Calculated properties

[DFT (r2SCAN)] Sc3Mg2Pd4 (space group P-3m1): Sc 3d projected DOS at the Fermi level (states/eV per Sc atom) = 1.29, Pd 4d projected DOS at the Fermi level (states/eV per Pd atom) = 0.20